Calculated properties

clean Ru(0001) vs. methylated amorphous SiO₂ as a proxy for SiOCH, with Si-CH₃ and OH densities of 2.8 and 1.4 nm⁻², initial uptake of bis(ethylcyclopentadienyl)ruthenium after the inhibitor benzotriazole (100 Pa; a layer with a one-molecule gap in each cell wherever it stays), precursor at 10 Pa by transition-state theory on optB88-vdW//r2SCAN+rVV10 (no better than guessing on published processes) (remark: r2SCAN+rVV10 missed its lab check on sticking probabilities; first steps on ideal surfaces, not a film's selectivity; one patch of a glass that a learned potential made; the limits are for a further step that takes 1 s or no time; the slab may have a lower form; this approach missed its lab check on selectivity; uptake on Ru(0001) may be too high; uptake on SiOCH may be too high) -> lower limit of log10 r_uptake(Ru(0001)) − log10 r_uptake(SiOCH) at 150 °C 14.4, orders of magnitude by which uptake on Ru(0001) is faster than on SiOCH at 150 °C, upper limit 18.1